We ran r2SCAN+rVV10 on a free-standing (-111) film of 6 cation layers cut from monoclinic (P21/c) HfO2 (bare, doped with 1 La for Hf and 1 F for O per 44 Å² cell, dopants in the second cation layer) (remark: not checked against measurements) and found that its solution energy (taking up hexagonal La2O3 and HF and giving off monoclinic HfO2 and H2O) is 0.183 eV per La and its change on doping in the vacuum-level step (face near the dopants minus far face) is 0.48 eV.